Calculated properties

a-HfO₂/a-Al₂O₃ stack, interstitial H (charge +1; 4.7 Å into the amorphous HfO2 from the interface; nearest its centre are H at 0.0 Å, O at 1.0 Å and O at 1.5 Å) in a stack
functional: PBEsol on HSE06 geometries
remark: atoms' shifts narrowly missed their lab check; one small model of the interface
defect-induced O 1s XPS binding energy shift in the initial-state approximation for the one atom of the higher-valued of 2 types located 3.1 Å from the center of the defect: 0.21 eV
defect-induced O 1s BE shift without final-state effects (one atom 3.4 Å from the defect center, lower signed value of the 2 site types there): 0.12 eV
defect-induced O 1s XPS binding energy shift in the initial-state approximation for the one atom of the higher-valued of 2 types located 3.4 Å from the center of the defect: 0.22 eV
defect-induced O 1s BE shift in the initial-state approximation (one atom, 3.5 Å from the defect center): 0.26 eV

Cu2O(100) with 5.6 bridging OH per nm² (a model of copper's native oxide), reaction C6H11* + H2 → C6H12 + H* at a full inhibitor layer of 3-hexyne (bound by hexyne + H* → C6H11*; 2.8 per nm²), 1.43 nm² cell
functional: HSE06-D3(BJ)//r2SCAN+rVV10
remark: r2SCAN+rVV10 missed its lab check on layers' densities and losses; a spin crossing wasn't calculated
activation barrier relative to the adsorbed state: 2.52 eV
apparent barrier (transition state vs. separated reactants): 2.47 eV

polar orthorhombic HfO₂ (S.G. 29, Pca21), 1.56% O site vacancies, uncompensated, lattice-matched to the (111) plane of the polar phase at +2% biaxial strain, in its own lowest-energy orientation, Hf₃₂O₆₃ supercell
functional: PBEsol
remark: not checked against measurements
energy difference from the polar Pca2_1 film, E − E_film(Pca2_1): 0.0 meV per formula unit

AsH₃ on clean Ta-terminated θ-TaN(0001), coverage 1.12 per nm², reacted: split into AsH (on Ta) and 2 × H (on Ta), 2 As-H bonds opened
functional: vdW-DF2
remark: the surface is metastable, as it has a lower form
min. d(As–Ta), adsorbate As to surface Ta: 2.68 angstrom